Calculated properties

Crystal & Case & Functional & Remark & Initial-state contribution to the O 1s binding energy shift from the average over O atoms in the defect-free film [eV] & Initial-state chemical shift of the O 1s XPS binding energy from the same atom's defect-free value [eV] \\
\hline
low-density non-crystalline InGaZnO4 (mass density 5.53 g/cm³) & O atom (bonded to 1 Ga and 3 Zn; 2.89 Å from the defect) at an O vacancy holding one H (charge -1; as H on metal; the missing O was bonded to 1 In, 1 Ga and 1 Zn; nearest metals Zn at 1.8 Å, In at 2.4 Å, Ga at 2.8 Å, In at 2.9 Å and Zn at 3.0 Å) & r2SCAN & not checked against measurements; a learned potential made the glass; metals trap two of the electrons, and in HSE06 such forms are almost never as stable as charge +1; includes a lasting rearrangement of the glass; without the cell's charged background, about 0.2 eV higher per unit of positive charge; with the core hole its sign may differ & 0.42 & -0.14 \\